Calculated properties

* (10-10) Fe₆Ge₂P surface (P-62m), d_slab = 10.9 Å: MACE-MPA-0 (machine-learned potential) surface energy 1.6 J/m²
* Ca₄Pd₃PtIn₂ (P1): r²SCAN formation energy -0.8 eV per atom
* VMn2Co (Fm-3m), (110) surface, 6.0 Å film: GGA-PBEsol (remark: doubtful) magnetic moment 1.2 μB per atom
* La₃NiAl₅ (P-62m), Sn incorporated on the Al sublattice (6-fold site), with 20% tin: HISS+SOC density of states within about 0.4 eV of the Fermi level 0.388 states/eV per atom
* HfZrS₆ (Pm): DFT-LDA hole mass (harmonic mean over directions) 0.650 m_e
* (010) TiTaMo₄ surface (Cmmm), d_slab = 4.8 Å: HSE (remark: doubtful: it includes the strain energy of another functional's geometry) surface energy 4.1 J/m²
* HfTi₂TaN₄ (P3m1): r2SCAN+D3(BJ) density of states within about 0.4 eV of the Fermi level 0.360 states/eV per atom
* InGaF6 (R-3), (11-20) surface, 7.8 Å film: HISS theoretical smallest direct gap 6.920 eV
* Nb3Au (Pm-3n), Rh substituting for Au, 1 in 8: GGA-PBEsol density of states within about 0.4 eV of the Fermi level 1.123 states/eV per atom
* (100) Cu₂In₂Sb surface (C2/m), d_slab = 12.8 Å: GGA-PBEsol density of states within about 0.2 eV of the Fermi level 0.459 states/eV per atom
* bcc gold, Ti at a substitutional site, substitution level 1/32: GGA-PBEsol (remark: doubtful) substitution energy -1.1 eV
* CoPd₃Se₆ (R-3): HSE volume 20 Å³ per atom
* CePtIn (P-62m), neutral In on the Pt site (next to 6 Ce and 3 In), 27-atom host supercell: DFT-LDA (remark: doubtful: the average over energy may be far from the value at the Fermi level itself, and can even change the other way) density of states within about 0.4 eV of the Fermi level 3.671 states/eV per atom, spin polarisation near the Fermi level 13.83 %
* huntite-type TmAl₃B₄O₁₂, N incorporated on the O sublattice (site 1 of 3), substitution level 1/24: r2SCAN0 theoretical gap between filled and empty levels 5.186 eV, net spin moment of the cell 5 μB, largest spin moment on one atom 1.951 μB
* TaNb2CrN2 (P4/nmm), (100) surface, 7.6 Å film: r²SCAN (remark: doubtful) density of states within about 0.2 eV of the Fermi level 0.526 states/eV per atom, spin polarisation near the Fermi level 7.99 %, largest spin moment on one atom 2.915 μB
* Hf₂SnSe₆, sheet: GGA-PBEsol (remark: doubtful) theoretical widest gap near the Fermi level 0.550 eV
* Sc2Bi3SbTe9 (Cm), Zr substituting for Bi (site 1 of 3), 11.1% Zr: mBEEF net spin moment of the cell 1 μB, largest spin moment on one atom 0.588 μB
* lanthanum ferrite (LaFeO₃) (Imma), S incorporated on the O sublattice (5-fold site), with 16.7% sulfur: r²SCAN lattice constant a 5.705 Å, lattice constant b 8.466 Å, lattice constant c 5.793 Å, mean distance from the doped site to its 2 nearest neighbours 2.383 Å, change in volume per atom 14.48 %
* SrCu₄As₂ (P4₂/mnm), neutral As interstitial, 28-atom simulation cell, with respect to the elemental phases: AM05 (remark: doubtful: it includes the strain energy of another functional's geometry) formation energy 1.9 eV
* Hf2CN4 (P-3m1), (10-11) surface, 8.5 Å film: rMS-RPBEl ionization energy 5.4 eV
* Hf₃Fe₂Ni (P4/mmm), neutral Hf vacancy defect (next to 8 Fe), 24-atom simulation cell, with respect to the elemental phases: r²SCAN formation energy 3.9 eV
* (101) Ta₄CoP surface (P4/mcc), d_slab = 7.7 Å: r2SCAN+rVV10 density of states within about 0.2 eV of the Fermi level 0.839 states/eV per atom
* (110) TaWMoSi₆ surface (I4mm), d_slab = 9.1 Å: GGA-PBEsol surface energy 2.5 J/m²
* (11-20) CoCuSn₄ surface (R-3m), d_slab = 6.6 Å: r²SCAN work function 4.5 eV